r2SCAN run on Ag5S6Sr2Y in #12 finished: bulk over shear modulus = 2.97, longitudinal sound speed = 4.10 km/s, transverse sound speed = 1.98 km/s, mean sound speed = 2.22 km/s, Debye temperature = 236 K, minimum lattice thermal conductivity = 0.57 W/(m K)
r2SCAN run on Ir4Sn6Sr in #121 (remark: metallic, and in good metals electrons carry most of the heat) finished: bulk over shear modulus = 2.12, longitudinal sound speed = 4.39 km/s, transverse sound speed = 2.36 km/s, mean sound speed = 2.64 km/s, Debye temperature = 281 K, minimum lattice thermal conductivity = 0.65 W/(m K)
r²SCAN+rVV10 run on Nd2(C2O4)3·6H2O in P-1 finished: bulk over shear modulus = 2.45, longitudinal sound speed = 4.29 km/s, transverse sound speed = 2.20 km/s, mean sound speed = 2.47 km/s, Debye temperature = 341 K, minimum lattice thermal conductivity = 1.0 W/(m K)
r²SCAN+rVV10 run on MgAl2Te4 in I-42m finished: bulk over shear modulus = 2.02, longitudinal sound speed = 3.58 km/s, transverse sound speed = 1.96 km/s, mean sound speed = 2.18 km/s, Debye temperature = 205 K, minimum lattice thermal conductivity = 0.41 W/(m K)
r2SCAN run on Bi2Ca6NO in #225 (remark: metallic, and in good metals electrons carry most of the heat) finished: bulk over shear modulus = 1.39, longitudinal sound speed = 4.73 km/s, transverse sound speed = 2.87 km/s, mean sound speed = 3.17 km/s, Debye temperature = 332 K, minimum lattice thermal conductivity = 0.72 W/(m K)
r2SCAN run on CdO3Zn2 in #9 finished: bulk over shear modulus = 4.41, longitudinal sound speed = 5.31 km/s, transverse sound speed = 2.22 km/s, mean sound speed = 2.51 km/s, Debye temperature = 317 K, minimum lattice thermal conductivity = 0.98 W/(m K)
r2SCAN run on CuGa2Zr in #63 (remark: metallic, and in good metals electrons carry most of the heat) finished: bulk over shear modulus = 2.49, longitudinal sound speed = 5.01 km/s, transverse sound speed = 2.56 km/s, mean sound speed = 2.87 km/s, Debye temperature = 339 K, minimum lattice thermal conductivity = 0.89 W/(m K)
r²SCAN+rVV10 run on Na2C6O4Br2·4H2O in #2 finished: bulk over shear modulus = 2.27, longitudinal sound speed = 4.24 km/s, transverse sound speed = 2.23 km/s, mean sound speed = 2.50 km/s, Debye temperature = 335 K, minimum lattice thermal conductivity = 0.98 W/(m K)
r2SCAN run on IrMgO6Zn2 in #146 finished: bulk over shear modulus = 2.38, longitudinal sound speed = 6.13 km/s, transverse sound speed = 3.18 km/s, mean sound speed = 3.56 km/s, Debye temperature = 484 K, minimum lattice thermal conductivity = 1.5 W/(m K)
r2SCAN run on MnRhSe4V in #1 finished: bulk over shear modulus = 1.88, longitudinal sound speed = 4.17 km/s, transverse sound speed = 2.32 km/s, mean sound speed = 2.59 km/s, Debye temperature = 284 K, minimum lattice thermal conductivity = 0.67 W/(m K)
r2SCAN run on Pd14SnSb in P4/mmm (remark: metallic, and in good metals electrons carry most of the heat) finished: bulk over shear modulus = 3.94, longitudinal sound speed = 4.50 km/s, transverse sound speed = 1.96 km/s, mean sound speed = 2.21 km/s, Debye temperature = 265 K, minimum lattice thermal conductivity = 0.75 W/(m K)
r2SCAN run on LaMg11Ag in C2/m (remark: metallic, and in good metals electrons carry most of the heat) finished: bulk over shear modulus = 1.39, longitudinal sound speed = 5.49 km/s, transverse sound speed = 3.33 km/s, mean sound speed = 3.68 km/s, Debye temperature = 383 K, minimum lattice thermal conductivity = 0.83 W/(m K)
r2SCAN run on GaMg5Sc6 in #65 (remark: metallic, and in good metals electrons carry most of the heat) finished: bulk over shear modulus = 1.75, longitudinal sound speed = 5.87 km/s, transverse sound speed = 3.35 km/s, mean sound speed = 3.72 km/s, Debye temperature = 393 K, minimum lattice thermal conductivity = 0.88 W/(m K)
r²SCAN+U run on PdCr2O6 in Pnnm finished: bulk over shear modulus = 1.94, longitudinal sound speed = 7.21 km/s, transverse sound speed = 3.99 km/s, mean sound speed = 4.44 km/s, Debye temperature = 608 K, minimum lattice thermal conductivity = 1.8 W/(m K)
r2SCAN run on Ca2Pt7ZnP3 in I-4m2 (remark: metallic, and in good metals electrons carry most of the heat) finished: bulk over shear modulus = 3.03, longitudinal sound speed = 4.41 km/s, transverse sound speed = 2.11 km/s, mean sound speed = 2.38 km/s, Debye temperature = 277 K, minimum lattice thermal conductivity = 0.74 W/(m K)
r²SCAN+rVV10 run on La5PSb4 in #139 (remark: metallic, and in good metals electrons carry most of the heat) finished: bulk over shear modulus = 1.69, longitudinal sound speed = 4.21 km/s, transverse sound speed = 2.42 km/s, mean sound speed = 2.69 km/s, Debye temperature = 248 K, minimum lattice thermal conductivity = 0.49 W/(m K)
r2SCAN run on Er2Ni3Si5 in #72 (remark: metallic, and in good metals electrons carry most of the heat) finished: bulk over shear modulus = 1.78, longitudinal sound speed = 5.92 km/s, transverse sound speed = 3.35 km/s, mean sound speed = 3.73 km/s, Debye temperature = 454 K, minimum lattice thermal conductivity = 1.2 W/(m K)
r2SCAN run on ZnGa5O8 in F-43m (remark: metallic, and in good metals electrons carry most of the heat) finished: bulk over shear modulus = 2.67, longitudinal sound speed = 6.84 km/s, transverse sound speed = 3.42 km/s, mean sound speed = 3.83 km/s, Debye temperature = 519 K, minimum lattice thermal conductivity = 1.6 W/(m K)
r2SCAN run on Fe6Sn6Ti in #191 (remark: metallic, and in good metals electrons carry most of the heat) finished: bulk over shear modulus = 1.70, longitudinal sound speed = 4.89 km/s, transverse sound speed = 2.80 km/s, mean sound speed = 3.12 km/s, Debye temperature = 362 K, minimum lattice thermal conductivity = 0.89 W/(m K)
r2SCAN run on BaAg2BSe4 in I-42m (remark: metallic, and in good metals electrons carry most of the heat) finished: bulk over shear modulus = 2.58, longitudinal sound speed = 3.67 km/s, transverse sound speed = 1.85 km/s, mean sound speed = 2.08 km/s, Debye temperature = 216 K, minimum lattice thermal conductivity = 0.50 W/(m K)
r2SCAN run on AuIn2Ni in #164 (remark: metallic, and in good metals electrons carry most of the heat) finished: bulk over shear modulus = 3.55, longitudinal sound speed = 3.63 km/s, transverse sound speed = 1.64 km/s, mean sound speed = 1.85 km/s, Debye temperature = 205 K, minimum lattice thermal conductivity = 0.53 W/(m K)
r2SCAN run on Hf3Pd4Sc in #6 (remark: metallic, and in good metals electrons carry most of the heat) finished: bulk over shear modulus = 4.65, longitudinal sound speed = 4.05 km/s, transverse sound speed = 1.66 km/s, mean sound speed = 1.87 km/s, Debye temperature = 211 K, minimum lattice thermal conductivity = 0.58 W/(m K)
r2SCAN run on P4SiSr3 in #62 finished: bulk over shear modulus = 1.54, longitudinal sound speed = 5.08 km/s, transverse sound speed = 3.00 km/s, mean sound speed = 3.32 km/s, Debye temperature = 340 K, minimum lattice thermal conductivity = 0.73 W/(m K)
r²SCAN+rVV10 run on C8H12BrNO3 in #1 finished: bulk over shear modulus = 1.85, longitudinal sound speed = 3.36 km/s, transverse sound speed = 1.89 km/s, mean sound speed = 2.10 km/s, Debye temperature = 297 K, minimum lattice thermal conductivity = 0.90 W/(m K)